Computed values

Calculations on a gallium atom occupying an aluminum lattice site (5-fold site) in Ba2MgAl3Ge4 (space group C222, No. 21) (1/9 substitution) with DFT-PBEsol yield a substitutional energy of 0.0 eV.